First-principles data

1. pentalithium aluminate (space group P2/m): PBEsol (remark: without LO-TO splitting) highest zone-center phonon 704 cm-1
2. O1-nickel(IV) oxide, [11̄00] axis strained uniaxially by +1.5%: optPBE-vdW energy relative to the unstrained cell 1.987 meV/atom, uniaxial stress, positive in tension 4.352 GPa
3. ordered SnS₁.₅Se₀.₅ (space group Pmn2₁): PET-OMat-S (machine-learned potential) (remark: doubtful: it includes the strain energy of another functional's geometry) formation energy -0.4 eV/atom
4. SrCa4O5 (space group C2/m), -1.6% biaxial strain in the (001) plane: HSE06 theoretical band gap 5.1 eV
5. Be2ZnSe3 (space group Cc): PBEsol+D3(BJ) theoretical smallest direct gap 2.826 eV
6. Al₂BP₂As (space group P3m1): HSEsol theoretical smallest direct gap 2.031 eV
7. gadolinium orthogallate (space group R3c): r2SCAN hole mass (harmonic mean over directions) 1.852 m_e, shear modulus (Hill average) 79.87 GPa, Young's modulus (Hill average) 204.3 GPa, highest zone-centre vibration of the computed cell 722.1 cm⁻¹, largest spin moment on one atom 6.924 μB, Poisson's ratio (Hill average) 0.279
8. CsZnTlF₄ (space group I4mm), [001] axis strained uniaxially by +3%: LDA lowest optical phonon at the zone centre (negative if imaginary) 37.84 cm⁻¹, mean electronic relative permittivity 3.070, long-wavelength refractive index (mean over directions) 1.752, birefringence (extraordinary less ordinary index) -0.052
9. Pt8Ag (space group I4/mmm): HSE12s density of states within about 0.4 eV of the Fermi level 0.820 states/eV per atom
10. L12 Fe₃Ga (space group Pm3̄m), +2% equibiaxial strain in (001), other strain components zero: r2SCAN magnetic moment 1.8 μB/atom
11. AgGaGeS4 (space group I-4): r2SCAN theoretical smallest direct gap 2.556 eV [observed: AgGaGeS4 (Fdd2): band gap = 2.8 eV]
12. PtNi₄ (space group I4/m), [110] axis strained uniaxially by -4.5%: MEAM (force field) (remark: without LO-TO splitting) highest zone-center phonon 278 cm-1
13. NaFeO₃ (space group R3̄c), lattice fixed to that of NaRuO₃: HSE06 (remark: doubtful: the cell isn't fully relaxed) magnetic moment 0.0 μB/atom
14. TePI (space group P3m1): PET-MAD-S 1.6+D3(BJ) (machine-learned potential) bulk modulus 26 GPa
15. In₂Al₃As₃P₂ (space group Imm2): r2SCAN (remark: without LO-TO splitting) highest zone-center phonon 419 cm-1
16. Ga₂Al₂As₃Sb (space group Cmm2): r²SCANh theoretical band gap 1.3 eV